crystal, case, functional, iridium 4f7/2 electron binding energy below the Fermi level after calibration against a single experimental peak [eV], Ir 4f7/2 BE shift from the substrate signal [eV], Ir 4f7/2 initial-state shift vs. the substrate line [eV], Ir 4f7/2 core-level shift from the substrate line (final-state part only) [eV]
bare Ir(111) surface, "surface Ir atom (bonded to 9 Ir, and to O of the adsorbate; 0.1 Å above the adsorbate-free surface's top heavy atom; one of 2 alike) beside intact adsorbed O2, surface coverage 0.98 nm⁻²", r²SCAN ΔSCF on r²SCAN+rVV10 geometries, 60.84, 0.03, -0.03, 0.06